1. Al3Sc [Pm-3m], L12 structure, under a constant hydrostatic pressure of 8 GPa, in tension along [100], other stresses relaxed, stress and strain counted from the hydrostatic state: r2SCAN min. phonon freq. (15% tensile strain, small-supercell q-points, excl. Γ acoustic modes, imaginary if < 0) 1.45 THz
2. hexagonal Ru [P6_3/mmc, hexagonal], in biaxial tension in (11-20), equal strains in the plane, free along its normal: r2SCAN lowest vibrational frequency of a small supercell biaxially strained by 4% (rigid translations removed, imaginary shown as negative) 2.44 THz, lowest vibrational frequency of a small supercell biaxially strained by 6% (rigid translations removed, imaginary shown as negative) 1.43 THz
3. hexagonal MoSi2 [P6_222, hexagonal], C40 structure, in tension along [0001], other stresses relaxed: r2SCAN (remark: treated as a metal, though r2SCAN gives it a small gap) min. phonon freq. (10% tensile strain, small-supercell q-points, excl. Γ acoustic modes, imaginary if < 0) 3.77 THz, min. phonon freq. (12.5% tensile strain, small-supercell q-points, excl. Γ acoustic modes, imaginary if < 0) 2.79 THz
4. hexagonal WC [P-6m2, hexagonal], WC-type structure, in hydrostatic tension: r2SCAN frequency of the softest non-translational phonon mode in a small supercell under 8% mean linear strain (negative values denote imaginary modes) 2.55 THz, frequency of the softest non-translational phonon mode in a small supercell under 10% mean linear strain (negative values denote imaginary modes) 2.27 THz